Calculated properties

[r2SCAN meta-GGA] CaO2 in C2/c, no. 15: mean bond length between the Ca site and its 8 nearest neighbours = 2.396 Å